DFT results

r²SCAN predicts that the In_{Si} defect (site 2 of 5) in Ge9Si5 [#8] (1 out of 15) (remark: doubtful: it includes the strain energy of another functional's geometry) has a ΔE_sub of 0.65 eV. r²SCAN predicts that the Sb_{Ta} defect in a sheet of WTaSe4 (1 out of 6) (remark: doubtful: it includes the strain energy of another functional's geometry) has a ΔE_sub of 3.67 eV. PBEsol predicts that Pt substituting for Ni in Co3NiSi4 [R3] (1 in 4) has a ΔE_sub of 0.62 eV. PBE gives the Al_{Si} defect (site 4 of 4) in Zr3Si5C8 [#81] (1 out of 10) (remark: doubtful: it includes the strain energy of another functional's geometry) a ΔE_sub of 0.85 eV. PBEsol gives Al substituting for Ge in rhombohedral CsGeBr3 [R3m] (1 in 7) a ΔE_sub of -0.39 eV. PBE gives the Zn_{Ga} defect in GaInPSb [#160] (1 out of 7) a ΔE_sub of -0.20 eV. LDA predicts that the B_{Si} defect (site 2 of 3) in GeSi5C5Sn [#146] (1 out of 10) (remark: doubtful: it includes the strain energy of another functional's geometry) has a ΔE_sub of 1.37 eV. PW91 gives the Cl_{C} defect (next to 3 Hf and 3 W) in W2Hf2C3 [#166] (1 out of 12) (remark: doubtful: it includes the strain energy of another functional's geometry) a ΔE_sub of 3.14 eV.